According to r²SCAN + T-matrix and Boltzmann transport, Mn on Ga's site in wurtzite GaN (P63mc) (charge -1, 5 unpaired electrons, no free-carrier scattering, 1e20 defects/cm³, averaged over directions) (remark: this method missed its lab check on dopants that give free carriers; the defect's scattering is probably a little low; leaves out scattering by the defect's spin or reorientation) has a κ_L (300 K, defect IFC perturbation only) of 157 W/mK.
At the PBEsol (partly with r²SCAN force constants) + T-matrix and Boltzmann transport level, the point defect P_{Al} in wurtzite AlN (charge +2, no free-carrier scattering, 1e20 defects/cm³, averaged over directions) (remark: the same calculation in r2SCAN missed its lab check on dopants that give free carriers; the defect's scattering is probably a little low) shows a LTC at room temperature with a 20 nm boundary MFP of 30.6 W/mK, a LTC at room temperature with a 100 nm boundary MFP of 74.1 W/mK and a LTC at room temperature with a 1000 nm boundary MFP of 150 W/mK.
At the PBEsol (partly with r²SCAN force constants) + T-matrix and Boltzmann transport level, the point defect Mg_{Al} in AlSb (No. 216) (charge -1, no free-carrier scattering, 1e20 defects/cm³) (remark: the same calculation in r2SCAN missed its lab check on dopants that give free carriers; the defect's scattering is probably a little low) shows a κ_L (300 K, defect IFC perturbation only) of 26.2 W/mK.
At the r²SCAN + T-matrix and Boltzmann transport level, the point defect Ga_{Zn} in wurtzite ZnO (charge +1, no free-carrier scattering, 1e20 defects/cm³) (remark: this method missed its lab check on dopants that give free carriers; the defect's scattering is probably a little low) shows a κ_L (⊥ c, 300 K) of 42.7 W/mK and a lattice contribution to the thermal conductivity in the c direction at room temperature of 47.0 W/mK.
At the PBEsol (partly with r²SCAN force constants) + T-matrix and Boltzmann transport level, the point defect S_{O} in GaInZnO4 (No. 160) (ordered model, (1 Ga + 3 Zn)-coordinated O site, neutral, 1e20 defects/cm³) (remark: the same calculation in r2SCAN missed its lab check; the real, disordered material conducts heat much less well) shows a κ_L (⊥ c, 300 K) of 21.9 W/mK and a lattice contribution to the thermal conductivity in the c direction at room temperature of 17.2 W/mK.
At the PBEsol (partly with r²SCAN force constants) + T-matrix and Boltzmann transport level, the point defect Ge_{Al} in α-Al2O3 (No. 167) (charge -3, Ge relaxed off the site, no free-carrier scattering, 1e20 defects/cm³, averaged over directions) (remark: the same calculation in r2SCAN missed its lab check on dopants that give free carriers; the defect's scattering is probably a little low; may not be converged in the phonon mesh) shows a κ_L (300 K, defect IFC perturbation only) of 22.3 W/mK.
According to HSE06 (partly with r²SCAN force constants) + T-matrix and Boltzmann transport, the point defect La_{Ge} in zinc-blende GeSi (ordered model, charge -1, La relaxed off the site, like an interstitial beside a vacancy, no free-carrier scattering) (remark: the same calculation in r2SCAN missed its lab check on dopants that give free carriers; from a small supercell, whose images affect the defect strongly; the real, disordered material conducts heat much less well; rough, as an atom is too loosely held to be harmonic) has a lattice thermal conductivity (LTC) with 1 × 10^17 defects/cm^3 at room temperature of 129 W/mK, a 300 K lattice thermal conductivity at a defect density of 1E18 cm-3 of 111 W/mK, a phonon contribution to the thermal conductivity at room temperature with 1 × 10¹⁹ defects per cm³ of 63.7 W/mK and a lattice thermal conductivity at room temperature for a defect concentration of 1 × 10²⁰ cm⁻³ of 22.3 W/mK.
According to HSE06 (partly with r²SCAN force constants) + T-matrix and Boltzmann transport, the point defect Mn_{i} in diamond (C) (charge +1, no free-carrier scattering, 1e20 defects/cm³) (remark: the same calculation in r2SCAN missed its lab check on dopants that give free carriers; from a small supercell, whose images affect the defect strongly) has a lattice thermal conductivity κ_L at room temperature with the defect modeled as a massless force-constant perturbation of 404 W/mK.